DFT results

| Formula | Symmetry | Case | Method | Result |
|---|---|---|---|---|
| AuNi₅Te₈ | I4̄m2, tetragonal | platinum at the nickel position (4-fold site), 1 in 10 | PBEsol | DOS near EF (about ±0.4 eV) 0.580 states/eV per atom |
| MgSnCoF₆ | P312, trigonal | (112̄0) facet, 5.3 Å film | r2SCAN | conduction band minimum below the vacuum level 3.84 eV |
| Sc₆In₂N | Fm3̄m, cubic | (111) facet, 20.6 Å film | r²SCAN+SOC | DOS near EF (about ±0.2 eV) 1.010 states/eV per atom |
| Ti₈Ta₄Co₃Ni | I4/mmm, tetragonal | - | MACE-MPA-0 (machine-learned potential) | volume per atom 15.4 A^3/atom |